Q: What does r²SCAN give for Ba₂MgPuO₆ in Fm3̄m, cubic?
A: The distance to the next valence band of its spin is 1.04 eV.

Task: estimate the r²SCAN result for Na₃PdCr₂S₆ in C2/m, monoclinic.
Answer: distance to the next valence band of its spin 0.86 eV

Task: estimate the r²SCAN result for K₂Np(BO₃)₂ in R3̄m, rhombohedral.
Answer: distance to the next valence band of its spin 0.00 eV

Q: What does r2SCAN+rVV10 give for Tl₃U₂NpTe₆ in C2/m, monoclinic?
A: The distance to the next valence band of its spin is 0.00 eV.

Task: estimate the r²SCAN result for AgCuVO4 in I-4.
Answer: distance to the next valence band of its spin 0.11 eV

Q: What does r2SCAN+rVV10 give for C₁₂H₁₄CuN₄O₄ in Fdd2, orthorhombic?
A: The distance to the next valence band of its spin is 0.62 eV.

Q: What does r2SCAN+U give for Mo₉O₂₅ in Pc, monoclinic?
A: The distance to the next valence band of its spin is 0.00 eV.

Q: What does r2SCAN+U give for Na₂LiCeBr₆ in P2₁/c, monoclinic?
A: The distance to the next valence band of its spin is 0.00 eV and the distance to the valence top of the other spin is 1.34 eV.

Task: estimate the r2SCAN+rVV10 result for RbCmCl4 in P-1.
Answer: distance to the next valence band of its spin 0.00 eV

Q: What does r²SCAN give for Ba₅AlIr₂O₁₁ in Pnma, orthorhombic?
A: The distance to the next valence band of its spin is 0.00 eV.

Task: estimate the r²SCAN result for Ba3AgNb2O9 in C2/m.
Answer: distance to the next valence band of its spin 0.12 eV

Q: What does r²SCAN give for copper(II) metavanadate in C2/c, monoclinic?
A: The distance to the next valence band of its spin is 0.03 eV.